First-principles data

| formula | space group | case | method | result |
|---|---|---|---|---|
| orthorhombic Fe2Ti2GeSi | Pmc2_1 | - | r²SCAN | mean atomic volume 14 Å3/atom |
| monoclinic Mn2SrF6 | C2/m | - | r2SCAN+U | maximum local magnetic moment 4.19 μB; magnetic polarization J 0.00 T; ferromagnetic stabilization energy relative to the lowest competing magnetic order -6.4 meV per magnetic atom |
| orthorhombic NiFeSi | Pnma | - | r²SCAN | compression modulus 173 GPa |
| ReO2Cl3 | P-1 | - | r2SCAN+rVV10 | crystal lattice energy 105.1 kJ mol⁻¹ |
| Cu4Au2O7 | C2 | - | r²SCAN | maximum local magnetic moment 0.54 μB; magnetic polarization J 0.00 T |
| tetragonal IrKP2 | I-42d | - | HSE | calculated band gap 0.0 eV |
| monoclinic Ag2TeS3 | Cc | - | r²SCAN | net magnetic moment μ 0.0 Bohr magnetons per atom |
| Mn6Zn2N | I4/mmm | (110) surface | r²SCAN | γ_surf 1.3 J/m² |
| CuGaSi2As4 | I-42m | - | r2SCAN+rVV10 | net magnetic moment μ 0.0 Bohr magnetons per atom |
| Mg2FeMoO6 | P1 | - | r2SCAN+U | E_form -2.3 eV atom⁻¹ |
| monoclinic Cu3LiSe3 | P2_1/m | - | r2SCAN+rVV10 | mean atomic volume 19 Å3/atom |
| CsFeO2 | Ima2 | - | GGA-PBE | net magnetic moment μ 0.0 Bohr magnetons per atom |